Task: estimate the rev-vdW-DF2 result for AlCl3 adsorbed on the Al-terminated RuAl(100) surface pre-covered by 13.0 F nm⁻² (cell cross-section 1.07 nm^2) (remark: the surface itself rearranges; the layer rearranges into a higher form than its reference, and a lower one may exist).
Answer: shortest bond from adsorbate Cl to surface Al 2.38 Å and longest Al-Cl bond length within the adsorbate 2.27 Å